Compound; Symmetry; Functional; Volume [Å³/atom]
Al8Sc3Ba; P3m1; OFR2; 19.5